Q: What does r²SCAN on r²SCAN+rVV10 geometries give for a surface O atom (bonded to H and 2 Sr; accepting an H bond from O; level with the surface's top heavy atom; one of 4 alike) of hydroxylated tetragonal SrTiO3(001), SrO-ended, with 3.3 OH that bridge two Sr and 3.3 lattice OH per nm² (remark: the real surface's full reconstruction is left out; the surface is metastable, as it has a lower form)?
A: The net Bader charge of the oxygen atom in the ground state is -1.40 e and the Bader charge of O with the core hole (hole charge included) is -0.98 e.

Q: What does ωB97M-V//ωB97X-D3(BJ) give for the gas-phase dissociation Cu(thd) → Cu + thd (thd: 2,2,6,6-tetramethyl-3,5-heptanedionato) (remark: not checked against measurements)?
A: The bond dissociation energy D_0 is 3.46 eV.

Task: estimate the B3LYP-D4/C-PCM result for the first intermediate in the aqueous cleavage of the W-O bond of WO2(OH)-OWO2OH (a cluster model of WO3) by H2O2 (keeping its O-O bond) (3 further explicit waters, etchant at 1 mol/L, a path on which the metal first binds the new group; at this point: with the bond whole and a new group other than water on the metal).
Answer: W–O distance to the leaving group 1.973 Å

Q: What does r²SCAN give for a normal near-interface Si-Si bond with H introduced at the site in model 3 of the SiO2/Si(001) stack (located in Si, interface 1 at a distance of 1.6 Å) (remark: one site in one model; the passivant doesn't stay bonded at the defect; the defect moves or rebonds away from this site; not checked against measurements)?
A: The H binding energy at fixed charge state q = 0 (free-atom reference, positive = bound) is 1.88 eV, the hydrogen binding energy referenced to the free atom for a Fermi level in the middle of the silicon band gap (positive when bound) is 1.88 eV and the hydrogen binding energy referenced to the free atom for a Fermi level at the silicon conduction band edge (positive when bound) is 1.88 eV.

Q: What does LC-ωPBE-D3(BJ)/SMD//B3LYP-D4 with no outer waters give for the aqueous conversion of [Zn(C4H4O6)(H2O)5] (octahedral, singlet, ligand bound by 1 carboxyl O, protonated at alcohol O ×2) to [Zn(C4H4O6)(H2O)3] (octahedral, singlet, ligand bound by 1 alcohol OH and 2 carboxyl O, protonated at alcohol O and coordinated alcohol O) (balanced by liquid water; ligand, in any protonation state: L-tartrate) (remark: not checked against measurements)?
A: The standard free energy change ΔG° at 25 °C is -15.6 kJ mol⁻¹.

Task: estimate the transition-state theory on optB88-vdW//r²SCAN+rVV10 result for dicarbonyl(methylcyclopentadienyl)(nitrosyl)molybdenum adsorbed on hydroxylated monoclinic ZrO2(-111), with 4.5 bridging OH per nm² (1.33 nm² cell) (remark: not checked against measurements).
Answer: molecular desorption activation energy from the local Arrhenius slope at 250 °C 0.96 eV, common logarithm of k_des in s⁻¹ for the molecularly adsorbed species leaving intact at 150 °C 7.4, common logarithm of k_des in s⁻¹ for the molecularly adsorbed species leaving intact at 250 °C 9.6, common logarithm of k_des in s⁻¹ for the molecularly adsorbed species leaving intact at 350 °C 11.1 and common logarithm of k_des in s⁻¹ for the molecularly adsorbed species leaving intact at 450 °C 12.1

Task: estimate the r²SCAN result for an O atom (bonded to 3 In and 1 Zn; 2.47 Å from the defect) at interstitial H (charge -1; as H on metal; nearest metals Ga at 1.8 Å, In at 1.8 Å, Zn at 2.5 Å, In at 2.8 Å and Ga at 2.8 Å) in amorphous In-Ga-Zn oxide (In:Ga:Zn = 4:2:3) (remark: not checked against measurements; a learned potential made the glass; usually not the lowest form at this charge; without the cell's charged background, about 0.2 eV higher per unit of positive charge; with the core hole its sign may differ).
Answer: initial-state O 1s core-level binding energy shift relative to the O average in the defect-free film -0.14 eV and initial-state oxygen 1s core-electron binding energy minus that of the same atom without the defect -0.24 eV

Q: What does transition-state theory on PBE0-D3(BJ) on r²SCAN+rVV10 geometries give for one triplet O2 molecule in hydrogenated amorphous silicon, with 10% H (modelled as H12Si108) (remark: not checked against measurements; a learned potential made the glass; the search can miss sites where the gas takes an electron or reacts; for the intact gas, which may also react with the glass; may be too low, as a cell with no path isn't counted; uncertain by an order of magnitude or more; a real film may be far more permeable; in some cells the gas reacts beyond the saddle, or another electronic state may be lower)?
A: The log10 of the permeability in mol/(m s Pa) (dilute gas, 25 °C, median from one cell) is -39.4, the log10 of the permeability in mol/(m s Pa) (dilute gas, 200 °C, median from one cell) is -30.4 and the log10 of the permeability in mol/(m s Pa) (dilute gas, 400 °C, median from one cell) is -25.8.

Q: What does r²SCAN+rVV10 give for polar orthorhombic (Pca21) Hf0.5Zr0.5O2 with Fe on 6.25% of the cation sites and compensating vacancies on 1.56% of the O sites (stress-free, one quasi-random Hf15Zr15Fe2O63 cell, uniform polarization reversal with the polar and spacer layers swapping roles)?
A: The mean anion displacement between the two polarization states, relative to the cations is 0.533 Å and the path-averaged Z* per anion is -1.95 e.

Task: estimate the ωB97M-V//ωB97X-D3(BJ) result for gas-phase CF3 elimination from C7F8⁻ yielding C6F5⁻ (parent molecule: octafluorotoluene) (remark: not checked against measurements).
Answer: ΔE_diss(0 K) 2.28 eV

Task: estimate the r²SCAN result for the (110) facet of body-centred cubic W with 7.9 N atoms per 100 Å² placed on it at random and then annealed (2-sample average, 114 Å² lateral cell).
Answer: mean W-N bond length between added atoms and substrate 2.01 Å

Q: What does rev-vdW-DF2 give for a vacancy of W beside an adatom of H in free-standing monolayer 2H-WSe2 (remark: not checked against measurements)?
A: The formation energy when neutral (from H2 gas and bcc W) is 5.02 eV.